Simulation summary

We ran DFT (r2SCAN) on cleavage fracture on (111) planes in cubic PbS [Fm-3m, #225] (fracture surfaces ending in Pb and S layers respectively, originally 1.73 Å apart) (remark: not checked against measurements) and found that its peak traction (in rigid separation) is 16.1 GPa and its opening at the peak traction is 0.95 Å.